{"formula": "ZnCdHg2SeTe3", "sg": "Pmm2", "xc": "N12", "shear sound speed (polycrystalline) [km s⁻¹]": 1.548, "θD from elastic constants [K]": 163.1}
{"formula": "tetragonal VNi2Al2Ga", "sg": "I4/mmm", "xc": "PET-OMat-S (machine-learned potential)", "shear sound speed (polycrystalline) [km s⁻¹]": 3.231, "θD from elastic constants [K]": 459.9}